Simulation summary

Compound; Case; Functional; Remark; ¹⁷O quadrupole coupling C_Q (eQV_zz/h) [MHz]; EFG tensor asymmetry
InGaZnO4 in a low-density amorphous state at 5.24 g/cm³; "O atom (bonded to 2 Ga and 2 Zn; 3.66 Å from the defect) at an O vacancy holding two H (charge +2; as one H on metal and a hydroxyl; the missing O was bonded to 2 In and 2 Zn; nearest metals In at 2.0 Å, In at 2.2 Å, Zn at 2.2 Å, Zn at 2.3 Å and Ga at 3.4 Å)"; DFT-r2SCAN; "such values missed their lab check; a learned potential made the glass"; -3.19; 0.88